We ran r2SCAN+rVV10 on La2SnTe (space group C2/c) and found that its elongation of the Wulff shape is 1, its flatness of the Wulff polyhedron is 1, its Wulff area fraction of the main facet family is 66 %, its ⟨γ⟩_Wulff is 0.684 J m⁻², its formation energy of a 5 nm nanoparticle is -1.208 eV/atom and its Wulff crystal sphericity is 0.81.

When Fe₂Ir (space group Cmcm) is calculated with r2SCAN meta-GGA, the elongation of the Wulff shape is 1.03, the flatness of the Wulff polyhedron is 1.08, the Wulff area fraction of the main facet family is 32 %, the ⟨γ⟩_Wulff is 2.487 J m⁻², the formation energy of a 5 nm nanoparticle is 0.098 eV/atom and the Wulff crystal sphericity is 0.96.

We ran r2SCAN+rVV10 on Li₂CuGe (space group F4̄3m) and found that its elongation of the Wulff shape is 1, its flatness of the Wulff polyhedron is 1, its Wulff area fraction of the main facet family is 98 %, its ⟨γ⟩_Wulff is 0.844 J m⁻², its formation energy of a 5 nm nanoparticle is -0.228 eV/atom and its Wulff crystal sphericity is 0.86.

When Zr5N6 (space group C2/m) is calculated with r2SCAN meta-GGA, the elongation of the Wulff shape is 1.02, the flatness of the Wulff polyhedron is 1.01, the Wulff area fraction of the main facet family is 65 %, the ⟨γ⟩_Wulff is 1.325 J m⁻², the formation energy of a 5 nm nanoparticle is -1.680 eV/atom and the Wulff crystal sphericity is 0.82.

When ThAu₂ (space group P6/mmm) is calculated with r2SCAN meta-GGA, the elongation of the Wulff shape is 1, the flatness of the Wulff polyhedron is 1.342, the Wulff area fraction of the main facet family is 48 %, the ⟨γ⟩_Wulff is 1.23 J m⁻², the formation energy of a 5 nm nanoparticle is -0.556 eV/atom and the Wulff crystal sphericity is 0.94.

When Sc₄C₂S (space group Cmcm) is calculated with r2SCAN+rVV10, the elongation of the Wulff shape is 1.01, the flatness of the Wulff polyhedron is 1.062, the Wulff area fraction of the main facet family is 49 %, the ⟨γ⟩_Wulff is 1.48 J m⁻², the formation energy of a 5 nm nanoparticle is -0.928 eV/atom and the Wulff crystal sphericity is 0.89.

When LiNb₂Se₄ (space group P3̄m1) is calculated with r2SCAN meta-GGA, the elongation of the Wulff shape is 1, the flatness of the Wulff polyhedron is 14.205 and the Wulff area fraction of the main facet family is 88 %.

We ran r2SCAN meta-GGA on Co₄Ga₃Ge (space group R3) and found that its elongation of the Wulff shape is 1.07, its flatness of the Wulff polyhedron is 1, its ⟨γ⟩_Wulff is 1.621 J m⁻², its formation energy of a 5 nm nanoparticle is 0.037 eV/atom and its Wulff crystal sphericity is 0.96.

We ran r2SCAN+rVV10 on Nb2AlC MAX phase (space group P63/mmc) and found that its elongation of the Wulff shape is 1.14, its flatness of the Wulff polyhedron is 1, its Wulff area fraction of the main facet family is 43 %, its ⟨γ⟩_Wulff is 2.67 J m⁻², its formation energy of a 5 nm nanoparticle is -0.297 eV/atom and its Wulff crystal sphericity is 0.94.

When Sc2Au2Sn (space group P4/mbm) is calculated with r2SCAN+rVV10, the elongation of the Wulff shape is 1, the flatness of the Wulff polyhedron is 1.02, the Wulff area fraction of the main facet family is 32 %, the ⟨γ⟩_Wulff is 1.39 J m⁻², the formation energy of a 5 nm nanoparticle is -0.596 eV/atom and the Wulff crystal sphericity is 0.96.

When Bi₂Se (space group P3̄m1) is calculated with r2SCAN+D4, the elongation of the Wulff shape is 1, the flatness of the Wulff polyhedron is 2.27, the Wulff area fraction of the main facet family is 54 %, the ⟨γ⟩_Wulff is 0.33 J m⁻², the formation energy of a 5 nm nanoparticle is -0.135 eV/atom and the Wulff crystal sphericity is 0.78.

We ran r2SCAN+rVV10 on Y₂Zn₃ (space group Cmcm) and found that its elongation of the Wulff shape is 1.2, its flatness of the Wulff polyhedron is 1.064, its ⟨γ⟩_Wulff is 1.28 J m⁻², its formation energy of a 5 nm nanoparticle is -0.180 eV/atom and its Wulff crystal sphericity is 0.94.